Computed values

compound; symmetry; theory; mean on site force constant (Ge) [N/m]; mean on site force constant (V) [N/m]; mean on site force constant (S) [N/m]
GeV4S8; F-43m; r2SCAN; 206; 187; 149